Computed values

DFT-r2SCAN gives NiRh3Ga [Cmcm, orthorhombic] (remark: metallic, and in good metals electrons carry most of the heat) a bulk over shear modulus of 2.60, a longitudinal sound speed of 5.59 km/s, a transverse sound speed of 2.82 km/s, a mean sound speed of 3.16 km/s, a Debye temperature of 399 K and a minimum lattice thermal conductivity of 1.1 W/(m K). DFT-r2SCAN predicts that La2RuIr3Ga4 [P-4m2, tetragonal] (remark: metallic, and in good metals electrons carry most of the heat) has a bulk over shear modulus of 4.15, a longitudinal sound speed of 4.10 km/s, a transverse sound speed of 1.75 km/s, a mean sound speed of 1.98 km/s, a Debye temperature of 221 K and a minimum lattice thermal conductivity of 0.59 W/(m K).